{"compound": "GaAs", "system": "Va_As-B_Ga pair, N↑ − N↓ equivalent to 0 μB at q = +3 and 1 μB at q = +2", "method": "r2SCAN", "remark": "one charge is never the lowest (negative U); such values missed their lab check", "emission linewidth at 0 K for electron capture by the +3 charge state [eV]": 0.08}
{"compound": "4H-SiC", "system": "H_i-Cl_C pair, quasi-cubic C site, spin moment 0 μB in charge state +2 and 1 μB in charge state +1", "method": "HISS", "remark": "such values missed their lab check", "emission linewidth at 0 K for electron capture by the +2 charge state [eV]": 0.27, "emission FWHM at 0 K for hole capture in charge state +1 [eV]": 0.49}
{"compound": "CdTe", "system": "Cu_Cd defect, N↑ − N↓ equivalent to 1 μB at q = 0 and 0 μB at q = -1", "method": "DD-r2SCAN", "remark": "such values missed their lab check", "emission linewidth at 0 K for electron capture by the 0 charge state [eV]": 0.10, "emission FWHM at 0 K for hole capture in charge state -1 [eV]": 0.08}
{"compound": "C", "space_group": "Fd-3m", "system": "H_i-Be_C pair, N↑ − N↓ equivalent to 1 μB at q = 0 and 0 μB at q = -1", "method": "HISS", "remark": "such values missed their lab check", "emission linewidth at 0 K for electron capture by the 0 charge state [eV]": 0.56, "emission FWHM at 0 K for hole capture in charge state -1 [eV]": 0.44}